Ge-terminated Si(001)-(2×1), clean apart from the reaction site, with Ge as the top atomic layer, reaction GeH2* → Ge* + H2(g) (elimination from an adsorbed fragment; the group's H leaves with one of its own H atoms) bridging the two atoms of one dimer (Ge and Ge), 2.36 nm² simulation cell by r²SCAN+rVV10 (remark: not checked against measurements; the surface rearranged as it relaxed) → barrier height 1.09 eV, reverse barrier from the adsorbed products 0.46 eV
substitutional Ta impurity at a lattice site 5.2 Å beneath the (110) surface of Rh by RPBE on rescaled rev-vdW-DF2 geometries (remark: the same calculation in rev-vdW-DF2 missed its lab check on pure metals) → substitutional formation energy E$_{form}$ (Ta supplied by solid tantalum, Rh removed to solid rhodium) -2.10 eV
cubic zinc-blende GaN with 8.33% of the cations substituted by Zn and 4.17% by Ta, fully relaxed, single Ga$_{42}$Zn$_{4}$Ta$_{2}$N$_{48}$ SQS by r²SCAN+rVV10 → effective coordination number of N 3.9, average bond length of N 1.951 Å
2×1-reconstructed Si(100) with both atoms of each dimer terminated by one H apiece, reaction Si-H* + Ru(EtCp)2 → Si-Ru(EtCp)* + EtCpH (Ru(EtCp)2 = bis(ethylcyclopentadienyl)ruthenium) at a full inhibitor layer of butylphosphonic acid (bound by BuPO3H2 + H* → PC4H10O3* + H2; 5.1 per nm²), A = 1.18 nm², P = 10 Pa by transition-state theory on HSE06-D3(BJ)//r²SCAN+rVV10 (remark: not checked against measurements; a surface atom is drawn up, over an unknown barrier; from a constrained structure, not a true saddle; its electronic state is in doubt; other bonds change too; with estimated vibrations) → Arrhenius E$_{a}$ of the reaction from the adsorbed state at 250 °C 6.66 eV, log10[k(250 °C)/s⁻¹] for the adsorbed precursor state reacting -52.8, log10 of the reactive sticking coefficient at 250 °C -66.3
gas-phase reaction SiBr4 + H2S → SiBr3(SH) + HBr by transition-state theory on ωB97M(2)//PBE0-D3(BJ) (remark: not checked against measurements; the barrier from the reactants' complex may be much higher) → log10(k′/s⁻¹), with k′ the pseudo-first-order rate constant at 100 Pa co-reactant and 200 °C -14.1, log10(k′/s⁻¹), with k′ the pseudo-first-order rate constant at 100 Pa co-reactant and 300 °C -11.1, log10(k′/s⁻¹), with k′ the pseudo-first-order rate constant at 100 Pa co-reactant and 400 °C -8.9
chlorinated monoclinic HfO2(-111), with 2.3 terminal Cl and 6.9 bridging Cl per nm², one impact of a neutral 25 eV Ar atom, projectile launched perpendicular to the surface, aimed to miss chlorine at height 1.1 Å by 0.48 Å and hafnium at depth 0.6 Å by 1.72 Å, 0 K substrate, negative depths lie above the highest host atom by r²SCAN molecular dynamics (remark: one trajectory, not a mean) → kinetic energy (KE) of the substrate atoms at a simulation time of 390.7 fs 7.94 eV
Re (P6$_{3}$/mmc), Ru diffusion by exchange with a vacancy, substituting for Re, as a complex with a vacant Re site by optB86b-vdW on r²SCAN geometries (remark: not checked against measurements) → migration barrier in all three dimensions 1.91 eV, maximum saddle-point energy of the dopant-moving jumps, with the lowest dopant–vacancy pair as zero 1.91 eV, vacancy–solute binding energy, positive for attraction 0.03 eV
gas-phase reaction SiBr(CH3)3 → Si(CH2)(CH3)2 + HBr by ωB97M(2)//PBE0-D3(BJ) (remark: the same calculation in ωB97M-V missed its lab check on main-group barriers; the saddle lies below the separated products) → transition-state enthalpy relative to reactants at 298 K, one step 305.1 kJ mol⁻¹
Al–Re pair (neutral atoms, isolated), energetically most favorable electronic state identified by scalar-relativistic r²SCAN → energy of the highest occupied orbital at an internuclear distance of 1.2 Å -4.30 eV, energy of the highest occupied orbital at an internuclear distance of 1.3 Å -3.86 eV, energy of the highest occupied orbital at an internuclear distance of 1.4 Å -4.20 eV, energy of the highest occupied orbital at an internuclear distance of 1.5 Å -4.40 eV, energy of the highest occupied orbital at an internuclear distance of 1.6 Å -4.55 eV, energy of the highest occupied orbital at an internuclear distance of 1.8 Å -4.86 eV
alpha-quartz GeO$_{2}$ (P3$_{1}$21), migration of the N interstitial, path: the lowest for long-range travel, charge -1 by PBEsol (remark: not checked against measurements) → migration barrier E$_{m}$ 1.65 eV
third transition state for Si–N bond cleavage by aqueous H$_{3}$PO$_{4}$ in the silicon nitride cluster model Si(NH$_{2}$)F$_{2}$-N(SiH$_{3}$)$_{2}$, 3 further explicit waters, etchant at 1 mol/L, associative path; at this point: Si-O forms by B3LYP-D4/C-PCM → internuclear distance of the scissile Si–N bond to the leaving group 1.733 Å, magnitude of the unstable-mode frequency 78 1/cm, d(Si–O) of the forming bond 2.816 Å, angle of the bond being formed to the leaving-group bond 175 deg
aqueous cleavage of the Si-C bond of Si(OH)3-CH2OH (a cluster model of a low-k film, as made or after a plasma) by HF2⁻, 3 extra explicit H2O, [etchant] = 1 M, associative pathway by ωB97M-V/C-PCM//B3LYP-D4 (remark: this method missed its lab check) → ΔG$_{RC}$ relative to isolated reactants (T = 25 °C) 22.4 kJ mol⁻¹, first transition-state free energy referenced to the reactants at infinite separation (silicon–fluorine bond formation, 25 °C) 50.5 kJ mol⁻¹, ΔG(separated reactants → intermediate adduct) at 25 °C 19.8 kJ mol⁻¹, ΔG(isolated reactants → transition state 2) for Si–C cleavage accompanied by H transfer at 25 °C 141.3 kJ mol⁻¹, G(product complex) − G(separated reactants) at 25 °C -118.5 kJ mol⁻¹
an isolated pair of neutral Sr and Cd atoms, lowest electronic state found, spin-unrestricted by scalar-relativistic r²SCAN → S² expectation value at an internuclear distance of 0.3 Å 2.07, S² expectation value at an internuclear distance of 0.35 Å 2.02, S² expectation value at an internuclear distance of 0.4 Å 0.83, S² expectation value at an internuclear distance of 0.45 Å 6.02, S² expectation value at an internuclear distance of 0.5 Å 2.01, S² expectation value at an internuclear distance of 0.6 Å 6.01
intermediate in the aqueous cleavage of the Si-C bond of Si(CH2SiH3)2(OH)-CH2SiH3 (a cluster model of SiC or SiCO) by F⁻, 3 further explicit waters, etchant at 1 mol/L, associative path; at this point: adduct by ωB97M-V/SMD//B3LYP-D4 → Si–C(leaving group) Wiberg bond index 0.78, intrinsic atomic orbital (IAO) charge on the Si center 1.56 e, leaving-carbon IAO charge -1.07 e, WBI(Si–F, new bond) 0.41
Si-alloyed polar Pca2₁ HfO$_{2}$ with Si on 6.25% of cation sites, ε = 0% (biaxial), (111) film, Hf$_{30}$Si$_{2}$O$_{64}$ SQS supercell, uniform P reversal along the tetragonal-mediated path by HSE06 on r²SCAN+rVV10 geometries (remark: the tetragonal structure is distorted) → calculated E$_{g}$ (at the transition state) 6.01 eV
an isolated pair of neutral Pd and Hf atoms, lowest electronic state found, spin-unrestricted by scalar-relativistic r²SCAN → S² expectation value at an internuclear distance of 1.4 Å 2.01, S² expectation value at an internuclear distance of 1.5 Å 2.01, S² expectation value at an internuclear distance of 1.6 Å 2.02, S² expectation value at an internuclear distance of 1.8 Å 2.02, S² expectation value at an internuclear distance of 2 Å 2.02, S² expectation value at an internuclear distance of 2.2 Å 2.03